Sc2GeSe2 (P4/nmm), spin-orbit: if heavy by r²SCAN → lowest principal resistivity ρ_min at room temperature (phonon scattering only) 14.46 μΩ-cm, ratio of the resistivity along the least conductive direction to that along the most conductive 695.44, phonon-limited resistivity at 77 K from the Ziman formula (r2SCAN, including any spin-orbit correction) 3.24 μΩ-cm, d ln ρ_e-ph/dT at room temperature (r2SCAN, SOC-corrected where applicable) 0.365 % per K, Drude relaxation time at room temperature (r2SCAN, with any spin-orbit correction) 12.6 fs, Drude plasma frequency from r2SCAN, SOC-corrected where applicable 4.24 eV